DFT results

HSE06 on r2SCAN geometries run on amorphous InGaZnO4, In atom (with a share of the trapped electrons; neighbours O at 2.11, 2.12, 2.26 and 2.41 Å; nearest metal Ga at 2.64 Å; 4.52 Å from the defect) at interstitial H (charge -1; as a hydroxyl; nearest metals Ga at 2.4 Å, Zn at 2.6 Å, In at 2.8 Å, Ga at 3.1 Å and Zn at 3.3 Å) (remark: such values missed their lab check, which had only other elements; a learned potential made the glass; metals trap two of the electrons, and in HSE06 such forms are almost never as stable as charge +1; includes a lasting rearrangement of the glass) finished: ¹¹⁵In NMR quadrupolar coupling parameter C_Q = -319 MHz, asymmetry ηQ of the quadrupole coupling tensor = 0.67